Computed values

When a (100) slab of orthorhombic MgCd2S2Se (Imm2) (film 6.2 angstroms in thickness) is calculated with DFT (r2SCAN), the valence band maximum below the vacuum level is 6.17 eV.
When tetragonal Sr2Rh4AgSb3 (P-4m2) is calculated with hybrid DFT (HSE06), the DOS within ~0.4 eV of EF is 0.494 states/eV per atom.
When a neutral Ga self-interstitial (Ga_i) in orthorhombic Zr5Ga2Sb (Fmmm) (32-site supercell) is calculated with DFT (r2SCAN), the DOS within ~0.4 eV of EF is 0.900 states/eV per atom.
When a neutral Si vacancy (V_Si) in monoclinic Ba3Ga4Si2 (C2/m) (27-atom cell, chemical potentials of the pure elements) is calculated with hybrid DFT (HSE06) (remark: doubtful: it includes the strain energy of another functional's geometry), the E_f is 2.08 eV.
We ran r²SCAN+SOC on a neutral Zn vacancy in VPd2Zn (P4/mmm) (32-atom cell, from the pure elements) (remark: doubtful: it includes the strain energy of another functional's geometry) and found that its E_f is 1.55 eV.
We ran DFT (PBEsol) on a (11-20) slab of rhombohedral Hg2Zn3Se2Te3 (R3m) (film 6.5 angstroms in thickness) and found that its surface energy is 0.29 J/m^2.
When a (10-11) slab of hexagonal ThCd2 (P6/mmm) (film 15.9 angstroms in thickness) is calculated with hybrid DFT (HSE06) (remark: doubtful), the DOS within ~0.2 eV of EF is 0.527 states/eV per atom.
When ZrPdIn2 (Cmcm) is calculated with DFT (PBEsol), the lowest q = 0 optical phonon frequency ν_opt (minus sign if imaginary) is 55.95 cm^-1.
We ran r²SCAN+rVV10 on a neutral P vacancy (V_P) (site 4 of 6) in monoclinic ordered Ga0.875Al0.125P (Pm) (32-atom cell, chemical potentials of the pure elements) (remark: doubtful: it includes the strain energy of another functional's geometry) and found that its E_f is 4.12 eV.
When a (110)-oriented film of Ta2S3 (around 11 angstroms thick, outermost tantalum swapped out for niobium) is calculated with DFT (PBEsol), the mean distance to the closest neighbouring atom is 2.375 angstrom, the height difference Δz between the highest and lowest atoms is 10.64 angstrom and the distance from a substituent to the closest unsubstituted atom of the slab is 2.262 angstrom.
When rhombohedral trizinc divanadate (R-3m) is calculated with PET-OMAD-S+D3(BJ) (machine-learned potential), the C44 is 62.95 GPa, the highest zone-center phonon frequency of the computed cell is 844.7 cm^-1, the Poisson's ratio from the Hill-averaged bulk and shear moduli is 0.316, the longitudinal sound speed in the polycrystalline material is 6.498 km s⁻¹, the polycrystalline transverse sound velocity is 3.370 km s⁻¹ and the θD^el is 508.6 K.
When an Au atom occupying a Si lattice site (Au_Si) in tetragonal silicon(IV) sulfide (substituted fraction x = 1/8) is calculated with DFT (LDA), the total magnetization of the cell is 0.959 Bohr magnetons and the maximum site-projected spin moment is 0.108 Bohr magnetons.
We ran DFT (r2SCAN) on a Pt atom occupying an Au lattice site (Pt_Au) in orthorhombic SrCaAuSi3 (Fmmm) (substituted fraction x = 1/4) and found that its lattice constant a is 8.280 angstrom, its lattice parameter b is 9.028 angstrom, its c-axis length is 14.33 angstrom, its average bond length at the dopant site (3 nearest neighbors) is 2.362 angstrom and its relative variation of the volume per atom is -0.611 %.
When a Hf atom occupying a Cd lattice site (Hf_Cd) in orthorhombic Ag2CdSiS4 (Pmn21) (substituted fraction x = 1/4) is calculated with DFT (r2SCAN), the substitutional energy is 0.76 eV.
We ran DFT (r2SCAN) on a Cd atom occupying an Ag lattice site (Cd_Ag) in tetragonal Au2AgSn (P4/mmm) (substituted fraction x = 1/8) and found that its substitutional energy is -0.17 eV.
We ran DFT (PBEsol) on monoclinic In3GaAl6As6Sb4 (C2) and found that its V/N is 26.8 Å³/atom.
When a Co atom occupying a Li lattice site (Co_Li) (site 3 of 3) in β-trilithium tantalate (C2/c) (substituted fraction x = 1/12) is calculated with BEEF-vdW (remark: doubtful: it includes the strain energy of another functional's geometry), the substitutional energy is 3.93 eV.
When tetragonal MnFe4Ni5 (P4/m) is calculated with DFT (PBEsol), the lattice constant a is 5.516 angstrom, the c-axis length is 3.540 angstrom, the D_calc is 8.815 g cm⁻³, the mean distance to the closest neighbouring atom is 2.455 angstrom and the minimum distance between any two atoms is 2.445 angstrom.
We ran DFT (r2SCAN) on a K atom occupying a vanadium lattice site (K_V) in tetragonal lanthanum orthovanadate (I41/amd) (substituted fraction x = 1/6) and found that its total magnetization of the cell is 4 Bohr magnetons and its maximum site-projected spin moment is 0.845 Bohr magnetons.
We ran DFT (r2SCAN) on monoclinic Mg8YZn4 (C2/m) and found that its lattice constant a is 11.12 angstrom, its lattice parameter b is 9.725 angstrom and its c-axis length is 5.431 angstrom.
When monoclinic Sc6HfZrO12 (Pm) is calculated with DFT (r2SCAN), the mean Zr–neighbor distance (8 nearest neighbors) is 2.306 angstrom and the mean Hf–neighbor distance (8 nearest neighbors) is 2.277 angstrom.
When orthorhombic MnV3Cr3Ru (Pmmm) is calculated with DFT (PBEsol), the E_form is -0.16 eV atom⁻¹.
When an Ag atom occupying a Mo lattice site (Ag_Mo) in orthorhombic Ta3W2Mo (Cmmm) (25% Ag doping) is calculated with hybrid DFT (HSE06), the DOS within ~0.4 eV of EF is 0.525 states/eV per atom.
We ran DFT (r2SCAN) on a (11-20) slab of hexagonal BaPtZn (P63/mmc) (film 4.4 angstroms in thickness) (remark: doubtful) and found that its DOS within ~0.2 eV of EF is 0.510 states/eV per atom.